Simulation summary

[vdW-DF2] Cu6InO8Cl (space group Fm-3m), neutral He interstitial, 32-atom cell: average DOS within approximately ±0.4 eV of the Fermi level = 0.464 states/eV per atom
[r²SCAN] FeZr3(110) (space group P4/mmm), 4.5-Å-thick slab: average DOS within approximately ±0.2 eV of the Fermi level = 1.062 states/eV per atom, spin polarization ratio near the Fermi energy = -24.99 %
[HSE12s] Cu2O(100) (space group Cmcm), 11.0-Å-thick slab (remark: doubtful: it includes the strain energy of another functional's geometry): specific surface energy = 0.48 J m-2
[GGA-PBEsol] Zn3NiZr4 (space group P4/mmm): average DOS within approximately ±0.2 eV of the Fermi level = 0.825 states/eV per atom, arithmetic mean of the Voigt and Reuss shear moduli = 28.96 GPa, Hill-averaged Young's modulus = 80.62 GPa, elastic stiffness coefficient c11 = 153.1 GPa, elastic stiffness coefficient c12 = 109.7 GPa, elastic stiffness coefficient c13 = 112.1 GPa